Simulation summary

HfCpCl2 adsorbed on Si-terminated HfSi(210) (axes b < c < a); rev-vdW-DF2; shortest Hf–Si bond length between adsorbate and surface 2.68 angstrom; shortest Hf-Hf bond length at the adsorbate/surface interface 3.48 angstrom; shortest Cl–Hf bond length between adsorbate and surface 2.57 angstrom; r$_{max}$(Hf–C), adsorbate-internal bonds 2.51 angstrom; longest carbon-carbon bond length in the adsorbate 1.43 angstrom; r$_{max}$(Hf–Cl), adsorbate-internal bonds 2.51 angstrom